Calculated properties

1. Si: silicon with 1 Pt and 1 H added, structure 7b2dc9: PBEsol E − E_initial -0.19 eV